DFT results

SnSiO4 [Pmmm] by PBEsol => calculated minimum vertical band gap 1.749 eV
ZnAlPSe [R3m] by M05 => calculated minimum vertical band gap 4.039 eV